{"formula": "C7H9Cl4Hg2NO", "sg": "No. 2", "case": "(010) face, terminated by H (out of CNH2) over H, C (out of 3 C), half a layer of C, H, H, CH, half a layer of C, 2 C (out of 3 C), H, CNH (out of CNH2) and O", "xc": "r2SCAN+rVV10", "outward relaxation of surface H atoms relative to the slab center [Å]": -0.19}
{"formula": "YMg2Ni9", "sg": "No. 166", "case": "neutral yttrium vacancy defect (Vac(Y)), Y-rich", "xc": "r²SCAN", "formation energy [eV]": 4.6}
{"formula": "Ag4P2S7", "sg": "No. 15", "case": "lithium substitutional on silver (Li(Ag)), site (0.24, 0.21, 0.66), multiplicity 8, Wyckoff letter f", "xc": "HSE06", "(0/2-) defect level above the top of the valence band [eV]": 2.26, "(0/2-) defect level below the bottom of the conduction band [eV]": 0.64}
{"formula": "Ba4PtO6", "sg": "No. 167", "case": "(11-20) face, terminated by 2 Ba over 2 O", "xc": "r²SCAN", "average surface stress (f_xx + f_yy)/2 (positive in tension) [N/m]": 0.8}
{"formula": "BiMnO(PO4)", "sg": "No. 14", "case": "(10-1) face, terminated by O over O, O and BiMn", "xc": "r2SCAN+U", "local magnetic moment of the topmost Mn atoms [μ_B]": 4.07}
{"formula": "SrMnSb2", "sg": "No. 129", "case": "(102) face, terminated by MnSb over Sr", "xc": "r2SCAN+rVV10", "local magnetic moment of the topmost Mn atoms [μ_B]": 4.20}
{"formula": "Cu3SbSe3", "sg": "Pnma", "case": "Sb on Se's site, site 4c at 0.01 0.25 0.36", "xc": "r2SCAN with HSE06 band edges", "number of singly occupied orbitals in the 0 charge state": 1, "number of singly occupied orbitals in the -1 charge state": 0.00}
{"formula": "ZnTe", "case": "nitrogen substitutional on tellurium (N(Te)), in the growth regime where the defect forms most readily", "xc": "r2SCAN+rVV10 with HSE06 band edges", "defect formation energy ΔH_D,q (q = 0, E_F = E_V) [eV]": 2.83, "defect formation energy ΔH_D,q (q = -1, E_F = E_V) [eV]": 2.90}
{"formula": "GeSeS", "sg": "No. 122", "case": "random solid solution", "xc": "HSE06", "calculated band-gap energy [eV]": 2.7}
{"formula": "In0.756Ga0.244As", "sg": "F-43m", "case": "random alloy", "xc": "r2SCAN+rVV10", "⟨d_NN(In–As)⟩ [Å]": 2.63, "⟨d_NN(Ga–As)⟩ [Å]": 2.48}
{"formula": "C28H24CoN4O10", "sg": "P-1", "case": "(101) surface, ending in HO (out of CH2O) over C (out of C2ON), N (out of H2ON), H (out of H3O), C and CH2, from the bulk band edges", "xc": "HSE06", "EA [eV]": 3.2}
{"formula": "Li2B6O9F2", "sg": "Cc", "case": "O on F's site, site 4a at 0.27 0.36 0.15, in the growth that favours it most", "xc": "r2SCAN with HSE06 band edges", "remark": "further charges may be stable", "defect formation energy with E_F halfway between the VBM and CBM [eV]": 0.58}
{"formula": "YMg2Pd", "sg": "No. 63", "case": "(001) face, terminated by Mg over YPd", "xc": "r²SCAN", "average surface stress (f_xx + f_yy)/2 (positive in tension) [N/m]": 1.2}
{"formula": "Ag2MgGeO4", "sg": "No. 82", "case": "fluorine substitutional on oxygen (F(O)), host decomposition products as atomic reservoirs", "xc": "r2SCAN with HSE06 band edges", "defect formation energy with E_F halfway between the VBM and CBM [eV]": 0.99}
{"formula": "ScGa7N8", "sg": "Cm", "case": "N vacancy, site 2a at 0.76 0 0.65", "xc": "r2SCAN with HSE06 band edges", "remark": "further charges may be stable", "number of singly occupied orbitals in the +3 charge state": 0.00, "number of singly occupied orbitals in the +2 charge state": 1, "number of singly occupied orbitals in the +1 charge state": 0.00, "number of singly occupied orbitals in the 0 charge state": 1, "number of singly occupied orbitals in the -1 charge state": 0.00}
{"formula": "TlTbS2", "sg": "No. 166", "case": "(10-14) face, terminated by S over TlTb, from the bulk band edges", "xc": "r2SCAN+rVV10", "remark": "4f levels left out", "EA [eV]": 2.6}
{"formula": "Ca2Al2Sn2O9", "sg": "No. 60", "case": "tin-on-calcium antisite defect (Sn(Ca))", "xc": "r2SCAN with HSE06 band edges", "remark": "further charges may be stable", "zero-phonon transition energy for hole capture by the q = 0 defect [eV]": 2.96, "reorganization energy for hole capture by the q = 0 defect [eV]": 1.07, "average phonon energy for hole capture in charge state 0 [meV]": 58, "lower bound to the Huang-Rhys S factor for hole capture at a centre in charge state 0": 18.5, "classical barrier ΔE_b for non-radiative hole capture in the 0 charge state [eV]": 0.83, "vertical emission energy for radiative hole capture by the 0 state [eV]": 1.89}
{"formula": "Ti3NiIr2GaAl2", "sg": "Amm2", "case": "(011) surface, ending in half a plane of Ga over TiNiAl and, on the other side, ending in half a plane of Ga over Ir", "xc": "r²SCAN", "surface energy γ̄ (mean of top and bottom surfaces) [J/m^2]": 2.36, "azimuthally averaged mean surface stress (tensile > 0) [N/m]": 1.7}
{"formula": "ordered Ba0.25Sr0.25Ca0.5Se", "sg": "No. 10", "case": "(111) face, terminated by BaSrCa2Se4 over BaSrCa2Se4, from the bulk band edges", "xc": "HSE06", "EA [eV]": 2.1}
{"formula": "RbLaW2O8", "sg": "No. 12", "case": "lanthanum-on-rubidium antisite defect (La(Rb)), in the growth regime where the defect forms most readily", "xc": "r2SCAN with HSE06 band edges", "remark": "further charges may be stable", "defect formation energy with E_F halfway between the VBM and CBM [eV]": -1.13}
{"formula": "BeGeP2", "sg": "I-42d", "case": "Ge on Be's site, in the growth that favours it most", "xc": "r2SCAN with HSE06 band edges", "remark": "further charges may be stable", "defect formation energy ΔH_D,q (q = +2, E_F = E_V) [eV]": -0.86, "defect formation energy ΔH_D,q (q = +1, E_F = E_V) [eV]": 0.56, "defect formation energy ΔH_D,q (q = 0, E_F = E_V) [eV]": 2.13}
{"formula": "ordered Mg0.75Zn0.25Se", "sg": "No. 215", "case": "zinc-on-selenium antisite defect (Zn(Se))", "xc": "DD-RSH-CAM", "remark": "further charges may be stable", "(0/-) defect level above the top of the valence band [eV]": 3.82, "(0/-) defect level below the bottom of the conduction band [eV]": 0.30}
{"formula": "ordered Hf0.5Zr0.5O2", "sg": "No. 7", "case": "complex of a gallium substitutional on hafnium and a lanthanum substitutional on zirconium (Ga(Hf)–La(Zr)), ordered arrangement of the alloy atoms", "xc": "HSE06", "remark": "the host may rearrange around Ga_Hf–La_Zr(0)", "metastable (0/-) defect level above the top of the valence band [eV]": 1.75, "metastable (0/-) defect level below the bottom of the conduction band [eV]": 3.83}
{"formula": "C16H12CdN10S2", "sg": "P-1", "case": "(011) surface, ending in H over CH, from the bulk band edges", "xc": "HSE06", "EA [eV]": 2.1}